According to r²SCAN, the (101) surface of Be5Ge2Si3N10 [P-4m2] (remark: may be polar) has a surface energy of 3.0 J/m^2. At the r2SCAN+rVV10 level, a CuGaTeSe(11-1) slab [Cc] shows a surface energy of 0.6 J/m^2. According to r2SCAN+rVV10, an AcIn$_3$(10-10) slab [P6$_3$/mmc] has a surface energy of 0.9 J/m^2. At the r²SCAN level, a BaPt$_3$Ge$_2$(20-21) slab [P6/mmm] (remark: perhaps lowered by a distortion) shows a surface energy of 0.5 J/m^2. According to r²SCAN, an orthorhombic calcium stannate(121) slab has a surface energy of 1.4 J/m^2. According to r2SCAN+rVV10, a ThRu$_3$C(110) slab [Pm-3m] has a surface energy of 2.6 J/m^2. According to r²SCAN, the (110) surface of Fe8Co7Cu [Pm-3m] has a surface energy of 2.5 J/m^2. According to r²SCAN, a Be$_2$GeN$_2$(310) slab [Cmc2$_1$] has a surface energy of 1.4 J/m^2. At the r²SCAN level, the (11-20) surface of Th2Zn17 [R-3m] shows a surface energy of 1.3 J/m^2. According to r2SCAN+rVV10, an In$_3$SnO$_6$(111) slab [Ia-3] has a surface energy of 0.7 J/m^2. According to r²SCAN, a Cu$_2$HgSiTeS$_3$(001) slab [Cm] (remark: perhaps lowered by a distortion) has a surface energy of 0.6 J/m^2. According to r²SCAN, a Li$_3$MgGeP$_3$(021) slab [C222$_1$] has a surface energy of 0.6 J/m^2.